DFT results

Q: What does DFT-r2SCAN give for the cubic Nb-Rh compound NbRh₃(110) surface (space group Pm3̄m) (terminated by 2 Rh, with NbRh beneath)?
A: The E_vac − E_F is 4.24 eV.

Task: estimate the r²SCAN with HSE06 band edges result for carbon incorporated on the nitrogen sublattice in monoclinic Ca₄SiN₄ (space group P2₁/c) (site multiplicity 4, Wyckoff letter e, coordinates 0.4 0.53 0.6) (remark: further charges may be stable).
Answer: E(+3/+2) - E_VBM 0.12 eV, E_CBM - E(+3/+2) 2.35 eV, E(+2/0) - E_VBM 0.66 eV, E_CBM - E(+2/0) 1.80 eV, E(0/-1) - E_VBM 1.70 eV and E_CBM - E(0/-1) 0.76 eV

Task: estimate the r²SCAN+rVV10 with HSE06 band edges result for carbon incorporated on the arsenic sublattice in orthorhombic RbGe₃As₃ (space group Pnma) (Wyckoff 4c, x = 0.04, y = 0.25, z = 0.87, in the chemical potential limit that most favors the defect).
Answer: defect formation energy at mid-gap 2.41 eV

Q: What does r²SCAN with HSE06 band edges give for gallium on the copper site in hexagonal silver copper gallium oxide (AgCuGa₂O₄) (space group P6̄m2) (in the growth regime where the defect forms most readily) (remark: further charges may be stable)?
A: The defect formation energy at mid-gap is 2.82 eV.

Q: What does DFT-r2SCAN give for the (001) surface of LaNiSn2 (space group Cmcm) (ending in LaNiSn2 over LaNiSn2)?
A: The surface energy per unit area is 0.92 J/m2.

Q: What does r²SCAN with HSE06 band edges give for sulfur on the indium site in orthorhombic calcium indium sulfide (CaIn₂S₄) (space group Cccm) (remark: further charges may be stable)?
A: The emission FWHM at 300 K for electron capture in charge state 0 is 0.44 eV.

Task: estimate the r²SCAN+rVV10 with HSE06 band edges result for Sn on In's site in Ag2InGaTe4 (space group I-4) (in the growth that favours it most).
Answer: ΔE_f(q = +1) with the Fermi energy at the VBM 0.01 eV, ΔE_f(q = 0) with the Fermi energy at the VBM 0.83 eV and ΔE_f(q = -1) with the Fermi energy at the VBM 1.98 eV

Task: estimate the DFT-r2SCAN result for trigonal PdAs₂O₆ (space group P3̄1m).
Answer: average volume per atom 10.6 Å^3/atom

Task: estimate the r²SCAN+U result for the (001) surface of NaCrF6 (space group Pnma) (ending in F over 2 F and Cr).
Answer: local magnetic moment of the topmost Cr atoms 0.84 μB

Q: What does DFT-r2SCAN give for the (110) surface of ZnRhF5 (space group C2/c) (ending in Zn over F, from the bulk band edges)?
A: The E_vac − E_CBM is 6.39 eV.

Task: estimate the DFT-r2SCAN result for the (20-1) surface of SrP3 (space group C2/m) (ending in Sr over Sr and 6 P, from the bulk band edges).
Answer: ionisation energy 2.91 eV

Task: estimate the r²SCAN with HSE06 band edges result for nitrogen incorporated on the oxygen sublattice in post-perovskite MgGeO₃ (space group Cmcm) (8f (0, 0.37, 0.56), growth conditions giving the lowest defect formation energy).
Answer: defect formation energy at mid-gap 2.74 eV